Calculated properties

Calculations on S on Si's site in 4H-SiC in P63mc (4H polytype, charge -2, on the Si site with 4 C at 1.88 to 1.89 Å) with r2SCAN (remark: such values missed their lab check) yield an initial-state C 1s core-level binding-energy shift relative to the perfect crystal (single atom 1.9 Å from the defect center, lower value of the 2 inequivalent sites at that distance) of -0.16 eV, an initial-state C 1s core-level binding energy shift relative to the pristine crystal for an atom 1.9 Å from the defect center (higher value of 2 inequivalent site types at that distance) of -0.08 eV, an initial-state C 1s core-level binding energy shift relative to the pristine crystal for an atom 2.3 Å from the defect center of -1.97 eV, an initial-state Si 2p core-level binding energy shift relative to the pristine crystal for an atom 2.6 Å from the defect center of -0.65 eV, an initial-state Si 2p core-level binding-energy shift relative to the perfect crystal (single atom 2.7 Å from the defect center, lower value of the 2 inequivalent sites at that distance) of -1.01 eV and an initial-state Si 2p core-level binding energy shift relative to the pristine crystal for an atom 2.7 Å from the defect center (higher value of 2 inequivalent site types at that distance) of -0.67 eV.